Simulation summary

Ga3PAsSb (P1), neutral Cu interstitial, 24-atom cell, from the pure elements / DFT-HSE06 (remark: doubtful) / defect formation enthalpy ΔH<sub>f</sub> 1.9 eV
Cd<sub>2</sub>BeO<sub>3</sub> (Cmc2<sub>1</sub>), mercury dopant on a cadmium site, 1 out of 16 / DFT-HSE06 / a 10.06 angstrom / lattice constant b 5.761 angstrom / c-axis lattice parameter 5.006 angstrom / average of the 4 shortest interatomic distances from the doping site 2.270 angstrom / relative change in mean atomic volume 0.279 %
magnesium orthosilicate (Fddd), (0 1 0) surface plane, 9.3 Å thick / optB88-vdW / IP 7.6 eV
RuMn<sub>4</sub>W (F-43m), hafnium dopant on a tungsten site, 1 out of 4 / DFT-r2SCAN / a 6.604 angstrom / average of the 16 shortest interatomic distances from the doping site 2.813 angstrom / relative change in mean atomic volume 1.572 %
Mn<sub>3</sub>CrV<sub>4</sub> (P4/mmm), niobium dopant on a chromium site, 1 out of 4 / r²SCAN+rVV10 (remark: doubtful: the average over energy may be far from the value at the Fermi level itself, and can even change the other way) / density of states within about 0.4 eV of the Fermi energy 0.533 states/eV per atom
TaSr<sub>2</sub>O<sub>4</sub> (I4/mmm), neutral missing oxygen atom (next to 2 Ta), 35-site supercell / DFT-r2SCAN / density of states within about 0.4 eV of the Fermi energy 0.234 states/eV per atom
ordered Ge<sub>0.125</sub>Si<sub>0.875</sub> (R-3m), nitrogen dopant on a germanium site, +0.8% (0001) biaxial strain ({111} of the parent cubic lattice), 1 out of 4 replaced / HSE12 / density of states within about 0.4 eV of the Fermi energy 0.329 states/eV per atom
Al<sub>2</sub>Ga<sub>8</sub>Zn (P4/mmm), neutral missing gallium atom (site 2 of 3), 33-site supercell / r²SCAN+SOC / density of states within about 0.4 eV of the Fermi energy 0.363 states/eV per atom
Zn<sub>2</sub>Mg<sub>2</sub>CsAs<sub>3</sub> (P-4m2) / r²SCAN+D3(BJ)-ATM / calculated max. energy gap near E<sub>F</sub> 1.339 eV / calculated highest occupied to lowest unoccupied eigenvalue gap 1.339 eV
PtMo<sub>4</sub>Ta<sub>5</sub> (P4/mmm), (1 1 0) surface plane, 6.8 Å thick / DFT-r2SCAN (remark: doubtful) / density of states within about 0.2 eV of the Fermi energy 0.855 states/eV per atom
AlAg<sub>6</sub> (R-3) / r²SCAN-L (remark: doubtful: it includes the strain energy of another functional's geometry) / formation energy 0.0 eV atom⁻¹
AlGaBaTe<sub>4</sub>, slab cut parallel to the (100) plane, approximately 8 Å thick, indexed in the ordered unit cell, with S on the outermost Te sites / DFT (LDA) / electron affinity χ 3.6 eV